transition-state theory on optB88-vdW//r2SCAN+rVV10 run on OH-terminated amorphous HfO2 (6.7 OH nm⁻²), Hf(NO3)4 adsorbed on a full inhibitor layer of aniline (bound by aniline + OH* → C6H6N* + H2O; 4.2 per nm²), lateral cell area: 1.19 nm² (remark: not checked against measurements; one patch of a glass that a learned potential made; with estimated vibrations) finished: log10[k_des,mol (s⁻¹)] at 150 °C = 10.7, log10[k_des,mol (s⁻¹)] at 250 °C = 12.1, log10[k_des,mol (s⁻¹)] at 350 °C = 12.9